Computed values

HSE06@PBE gives the (0 1 0) face of Ge1 Na2 O4 Zn1 (C2/m, #12) (4.5 Å film) an electron affinity of 3.0 eV.

DFT (r2SCAN) predicts that the (100) surface of rutile GeO2 (P42/mnm) (8.9 Å film) has an electron affinity of 6.4 eV.

DFT (LDA) gives a 2D sheet of CdCl2-type NiCl2 (R-3m, #166) (1 layer) an electron affinity of 5.6 eV.

DFT (r2SCAN) gives the (100) surface of Pb5S4Se (C2/m) (12.3 Å film) an electron affinity of 3.7 eV.

RPBE predicts that the (010) surface of SnSiO4 (Cmmm) (9.8 Å film) has an electron affinity of 5.5 eV.

revPBE+D3 gives the (110) surface of rock-salt BaS (Fm-3m) (15.7 Å film) an electron affinity of 1.2 eV. In experiments on BaS (cubic, Fm-3m), the electron affinity is 0.84 eV (800 K).

DFT (LDA) predicts that the (11-20) face of Cd1 Se2 Zn1 (P3m1, #156) (6.2 Å film) has an electron affinity of 4.0 eV.

PBE+D3(BJ) predicts that a 2D sheet of 2H-PbI2 (P-3m1, #164) (1 layer) has an electron affinity of 3.7 eV.